amorphous SiO2 with 4.1×10¹⁴ OH/cm², bis(ethylcyclopentadienyl)ruthenium adsorbed on a full inhibitor layer of pivalic acid (bound by tBuCOOH + OH* → C5H9O2* + H2O; 2.8 per nm²), less one molecule per cell,, A = 1.45 nm² per cell by transition-state theory on HSE06-D3(BJ)//r2SCAN+rVV10 (remark: not checked against measurements; one patch of a glass that a learned potential made; the slab has a lower form; with estimated vibrations) → Arrhenius E_a for molecular desorption at 250 °C 0.91 eV, log10 of the first-order rate constant for molecular desorption in s⁻¹ at 150 °C 7.4, log10 of the first-order rate constant for molecular desorption in s⁻¹ at 250 °C 9.5, log10 of the first-order rate constant for molecular desorption in s⁻¹ at 350 °C 10.9